DFT results

Task: estimate the r²SCAN with semicore states result for an O atom (bonded to 2 In and 2 Zn at 1.90 to 2.38 Å) in amorphous InGaZnO4 (cooled at 270 K/ps) (defect-free, quenched sample 1) (remark: such values missed their lab check; a learned potential made the glass).
Answer: ¹⁷O quadrupolar coupling constant C_Q 3.26 MHz